DFT results

Compound, Space group, System, Functional, Remark, Surface energy per unit area [J m⁻²]
(1 0 0)-oriented Pt2Ni surface, "I4/mmm, tetragonal", 4.1 Å film, r2SCAN meta-GGA, -, 2.18
PtNi3, R-3m, "(11-20) surface, 6.5 Å film", DFT-LDA, doubtful: it includes the strain energy of another functional's geometry, 2.93